First-principles data

Crystal; Space group; System; Method; Remark; Result
TiTaInC; No. 187; at the lattice parameters of TiVInC; BLYP; -; density of states within about 0.2 eV of the Fermi level 0.401 states/eV per atom
Li2LuO6Cl; No. 148; external pressure of 8 GPa; DFT-r2SCAN; -; static dielectric constant 14.0
Ti6N; No. 162; -; DFT-PBEsol; without LO-TO splitting; highest zone-center phonon 575 cm-1
Hg3MgSe4; R3m; -; DFT (LDA); -; volume 27.6 Å³/atom